Calculated properties

Crystal  Case  Functional  Remark  Result
Hf on B's site in free-standing monolayer h-BN  -  r2SCAN+rVV10  the conduction band edge is a weakly bound state; such values missed their lab check  donor level (0/+) below E$_{c}$ 3.80 eV
beta-Ga$_{2}$O$_{3}$  lithium replacing gallium complexed with iron replacing gallium, charge -1, spin 2, on the Ga site with 4 O at a mean 1.84 Å and the Ga site with 6 O at a mean 2.00 Å, about C1 symmetry  PBEsol on HSE06 geometries  -  integrated spin density summed over all Fe sites 3.12 electrons; integrated spin density summed over all Ga sites 0.05 electrons; integrated spin density summed over all Li sites 0.01 electrons; integrated spin density summed over all O sites 0.82 electrons
In1 N1  vacancy on the N sublattice, q = +1  r2SCAN + T-matrix  not checked against measurements; the defect's scattering is probably a little low; a charged defect's resonance can depend on the cell's size; a lower structure may have been missed; this charge state may not be the stable one  lowest resonance frequency in phonon scattering from the phase shifts, including broad resonances 1.5 THz
β-Si3N4(0001) with 6.0 NH2 and 6.0 NH per nm²  etch step (*N)2HfF2 + HF(g) → (*N)HfF3 + *NH (HF breaking the Hf-N back bond; once the site has reacted with 1 HF; Hf in place of the reacting Si atom; the site also has a dative bond to *NH; the site also has a dative bond to *NH2), 1.50 nm² cell  rev-vdW-DF2//r2SCAN+rVV10  not checked against measurements  E$_{ads}$ of the reactant (negative if bound) -0.79 eV
B on C's site with added H near the interface of SiO2 on the polar faces of 4H-SiC  3.8 Å into the 4H-SiC from interface 1, the Si face, (0001), of 4H-SiC against SiO2  r²SCAN  one site in one model; shallow levels aren't counted; the passivant doesn't stay bonded at the defect  equilibrium defect charge at E$_{F}$ − E$_{V}$ = 0, referenced to the 4H-SiC valence band 0.00 e; stable charge state at the CBM of 4H-SiC -2 e
gaseous AsH2(SiMe3)  name: (trimethylsilyl)arsine  G0W0@ωB97X-D3(BJ)//ωB97X-D3(BJ)  not checked against measurements  BE of occupied level 11 (levels counted from the highest, degeneracies grouped) 22.2 eV; BE of occupied level 12 (levels counted from the highest, degeneracies grouped) 23.1 eV
clean monoclinic HfO$_{2}$(-111) slab  surface Hf atom (bonded to 6 O, and to F of the adsorbate; 0.9 Å below the adsorbate-free surface's top heavy atom) beside intact adsorbed ClF3, coverage 0.76 × 10¹⁴ cm⁻²  r2SCAN on r2SCAN+rVV10 geometries  at best metastable, as a reacted form is lower  ground-state q$_{Bader}$(Hf) 2.64 e; Bader charge on Hf in the core-hole state, including the charge of the hole 2.80 e
the reaction Zr(CH3)Cp2Cl* + H* → ZrCp2Cl* + CH4* on Al-terminated D023-ZrAl3(110)  -  rev-vdW-DF2  this method puts whole depositions too far uphill  reaction energy at infinite separation of the adsorbed species -0.76 eV
diamond(111), with one H on each top C atom  Mo atom (in ClMoO2; bonded to 2 O and Cl, and to C of the surface) of the adsorbed product of the step C-H* + MoO2Cl2 → C-MoO2Cl* + HCl, coverage 1.14 per nm²  r2SCAN ΔSCF on r2SCAN+rVV10 geometries  not checked against measurements; the product may have lower forms; less sure, as electrons probably drifted into a level that the hole pulls down; less sure for a transition metal in a compound  chemical shift of the molybdenum 3d5/2 binding energy relative to Mo with 2 O and 2 Cl neighbours in MoO$_{2}$Cl$_{2}$ vapour -4.11 eV; final-state (relaxation) contribution to the Mo 3d5/2 binding-energy shift vs Mo bound to 2 O and 2 Cl in gaseous MoO$_{2}$Cl$_{2}$ -2.43 eV
monoclinic ZrO$_{2}$  tantalum replacing zirconium complexed with chlorine replacing oxygen, charge -1, spin 1/2, on the O site with 3 Zr at a mean 2.09 Å, about C1 symmetry, nucleus: Zr with 7 O at 2.07 to 2.30 Å, 3.39 Å from the atom with the most spin  HSE  this charge is never the stable one  ∫(ρ↑ − ρ↓) dV over the atom's Voronoi cell 0.004 electrons; s-orbital spin population in the atom's PAW sphere 0.002 electrons; d-projected spin magnetization within the atom's PAW sphere 0.003 electrons
bare wurtzite ZnO(10-10)  ordered monolayer of the sulfonic acid C6H6O3S (R-SO3H → RSO3* + H*, R = phenyl, H* on a surface anion)  BEEF-vdW on rev-vdW-DF2 geometries  not checked against measurements; a small difference, which magnifies errors  differential reaction energy per molecule from 2.39 to 2.98 molecules/nm² (negative = favorable) -2.8 eV; differential reaction energy per molecule from 2.98 to 3.98 molecules/nm² (negative = favorable) -1.6 eV
PtSSe (Se-Pt-S from the bottom) on HfS$_{2}$ bilayer in AbC BcA stacking  stacking written from the bottom layer up, anion sites capitalized, lattice mismatch fully accommodated by strain  r2SCAN+rVV10  not checked against measurements  total energy relative to the AbC AbC-stacked bilayer 10.85 meV per unit cell; interlayer distance between facing atomic planes 3.177 Å; dipole potential step (upper vacuum relative to lower vacuum) -706.9 mV; interlayer shear mode frequency in the rigid-layer approximation 12.5 cm-1; interlayer breathing mode frequency in the rigid-layer approximation 28.2 cm-1; interlayer charge transfer (electrons moved from the lower to the upper layer) -0.73 ×10¹² cm⁻²
a-InZnO (In:Zn = 1:2)  O atom (bonded to 2 In and 1 Zn; 3.83 Å from the defect) at interstitial H (charge -1; as a hydroxyl; nearest metals Zn at 2.5 Å, In at 2.8 Å, Zn at 2.9 Å, Zn at 3.1 Å and In at 3.1 Å)  r²SCAN  such values missed their lab check; a learned potential made the glass; it may ionize in a larger cell; metals trap two of the electrons, and in HSE06 such forms are almost never as stable as charge +1  ¹⁷O QCC (C_Q) 2.99 MHz; asymmetry parameter of the nuclear quadrupole interaction 0.86
substitutional Al on Ru sites at the RuAl(110)/TiN(111) interface (N-terminated TiN)  1.64 nm² per antisite atom, 13:21 surface unit cells, rotation angle 11.3°, misfit strains of 1.7% and -1.2% taken up by TiN  GGA-PBEsol  the same calculation in r2SCAN missed its lab check; an idealized interface, with no sites tried inside the TiN  Rice–Wang ΔW$_{sep}$ per antisite atom (TiN fracture surface, < 0 embrittling) -0.68 eV
an extra Au atom in organosilicate glass (SiCOH) with one methyl group to each Si  charge +1, mean over cells' lowest sites  r²SCAN  the glass is a bond-switching model  QTAIM charge of Au 0.14 e; net magnetic moment (spin) 0.0 μB
I41/amd TiO$_{2}$ (anatase) as a freestanding (101) slab 6 cation layers thick  2×1 cell, bare, 1 Al_Ti + 1 H_i per 39 Å² cell, dopants in the second cation layer  one-shot HSE06 on r2SCAN+rVV10 orbitals and geometries  not checked against measurements  solution energy (taking up corundum and H2O and giving off rutile TiO2) 0.194 eV per Al